Crystal; Symmetry; Case; Functional; Result
Hf₂TaRu; P4/mmm; -; r2SCAN meta-GGA; "lattice constant a 3.219 angstrom; unit-cell edge length c 7.116 angstrom"
Nb₂Pt₃; Immm; (0 0 1) surface plane, 14.2-Å-thick slab; rev-vdW-DF2; work function Φ 5.48 eV